- NaCl-type PuSb(001) surface, film thickness 15.3 Å: PBEsol+SOC density of states within about 0.2 eV of the Fermi level 3.629 states/eV per atom, largest spin moment on one atom 4.697 μB, largest orbital moment on one atom, in size 3.038 μB
- Cu2AsCl in P3m1, (11-20) surface, 6.6 Å film: PBEsol (remark: doubtful) density of states within about 0.2 eV of the Fermi level 0.244 states/eV per atom
- Yb-Hg compound YbHg in Pm-3m: PBEsol (remark: doubtful) density of states within about 0.2 eV of the Fermi level 2.098 states/eV per atom, mean Fermi velocity 1.832 10⁵ m/s
- barium gold aluminum germanide (BaAuAl$_2$Ge) in I4mm, (100) facet, film thickness 6.6 Å: PBEsol density of states within about 0.2 eV of the Fermi level 0.435 states/eV per atom
- Nb5Bi in Cmmm: r2SCAN+SOC density of states within about 0.2 eV of the Fermi level 0.768 states/eV per atom
- Mn-Fe-Co-Pd compound MnFeCoPd in P4mm: PBEsol density of states within about 0.2 eV of the Fermi level 1.233 states/eV per atom, mean Fermi velocity 2.055 10⁵ m/s, spin polarisation near the Fermi level 36.17 %, shear modulus (Hill average) 77.89 GPa, Young's modulus (Hill average) 205.9 GPa, elastic constant C11 303.0 GPa
- Ta-Ir-Ni-Zn compound TaIrNiZn in I-4m2, (100) facet, film thickness 7.8 Å: MVS density of states within about 0.2 eV of the Fermi level 0.579 states/eV per atom
- BaCaCuO3 in C2/m, (100) surface, 12.4 Å film: r2SCAN density of states within about 0.2 eV of the Fermi level 0.113 states/eV per atom
- lanthanum aluminum germanide (LaAlGe), (110) surface slab, ≈8-Å-thick layer: PBEsol density of states within about 0.2 eV of the Fermi level 0.500 states/eV per atom
- Sc5Ru4Au in P4/mmm, (110) surface, 6.8 Å film: HSE06 density of states within about 0.2 eV of the Fermi level 0.717 states/eV per atom
- Mg-Cu-Zn compound Mg$_4$CuZn, (100) surface slab, ≈13-Å-thick layer: r2SCAN density of states within about 0.2 eV of the Fermi level 0.406 states/eV per atom
- Sc4Pt2AgZn in R-3m, (11-20) surface, 7.0 Å film: r2SCAN density of states within about 0.2 eV of the Fermi level 0.757 states/eV per atom
- lanthanum nickel tin silicide (LaNiSnSi) in Cmcm: r2SCAN density of states within about 0.2 eV of the Fermi level 0.398 states/eV per atom
- Ca-Ga compound Ca$_5$Ga in P4/mmm: HSE06 density of states within about 0.2 eV of the Fermi level 0.640 states/eV per atom
- Ti-Pt compound TiPt$_2$ in Immm: vdW-DF-cx density of states within about 0.2 eV of the Fermi level 0.648 states/eV per atom, mean Fermi velocity 4.149 10⁵ m/s
- NbPtGe in P-6m2: MS-PBEl density of states within about 0.2 eV of the Fermi level 0.691 states/eV per atom, mean Fermi velocity 3.712 10⁵ m/s